- vitreous SiO2, one Kr atom, at the TS, bottleneck of one cell, ring = 9 Si + 9 O, d(bottleneck center–nearest atom) = 2.58 Å in the unperturbed host, guest–host d_min = 2.84 Å for Kr···O: r²SCAN+rVV10 (remark: a learned potential made the glass) Bader charge of Kr 0.02 e, largest displacement of an atom of the glass 0.35 Å, strain energy of the glass 0.19 eV
- pristine Cu(111), I atom (bonded to C, and to 2 Cu of the surface) of intact adsorbed EtI, adsorbate coverage of 1.14 per nm²: r²SCAN on r²SCAN+rVV10 geometries Bader charge of I (ground state) 0.03 e, Bader charge of I (with the core hole, counting its charge) 0.23 e, adsorbate's gain of Bader electrons with the core hole (which overstates the charge transfer) 0.80